{"compound": "MnFeRuO6", "space_group": "P312", "system": "(10-11) surface", "method": "r²SCAN+U", "surface energy [J/m²]": 1.08}
{"compound": "SnPo (110) surface", "space_group": "Fm-3m, cubic", "method": "r²SCAN+rVV10", "surface energy [J/m²]": 0.40}
{"compound": "high-temperature cubic BaSO4 (100) surface", "method": "r2SCAN meta-GGA", "surface energy [J/m²]": 0.19}
{"compound": "CrGe2 (chromium germanide)", "space_group": "I4/mcm, tetragonal", "system": "(110) surface", "method": "r2SCAN meta-GGA", "surface energy [J/m²]": 1.01}
{"compound": "As2Se3 (401) surface", "space_group": "C2/m, monoclinic", "method": "r²SCAN+D4", "remark": "perhaps lowered by a distortion", "surface energy [J/m²]": 0.21}
{"compound": "Mn-Hg-Ga compound Mn2HgGa", "space_group": "P4/mmm, tetragonal", "system": "(103) surface", "method": "r2SCAN meta-GGA", "surface energy [J/m²]": 0.97}
{"compound": "LiBa2BrO6 (100) surface", "space_group": "Fm-3m, cubic", "method": "r2SCAN meta-GGA", "surface energy [J/m²]": 0.66}
{"compound": "MgTi3V9O16", "space_group": "R-3m", "system": "(10-14) surface", "method": "r²SCAN+U", "surface energy [J/m²]": 1.34}
{"compound": "LiGe2P3", "space_group": "Cmc21", "system": "(001) surface", "method": "r2SCAN meta-GGA", "remark": "may be polar", "surface energy [J/m²]": 0.71}
{"compound": "NaBaAlWO6", "space_group": "P1", "system": "(110) surface", "method": "r2SCAN meta-GGA", "remark": "perhaps lowered by a distortion", "surface energy [J/m²]": 0.79}
{"compound": "Mn-Rh-Pt compound Mn4Rh3Pt", "space_group": "R-3m, rhombohedral", "system": "(0001) surface", "method": "r2SCAN meta-GGA", "surface energy [J/m²]": 2.35}
{"compound": "Sr-Hg-Sn compound SrHgSn", "space_group": "P63mc, hexagonal", "system": "(0001) surface", "method": "r²SCAN+rVV10", "surface energy [J/m²]": 0.84}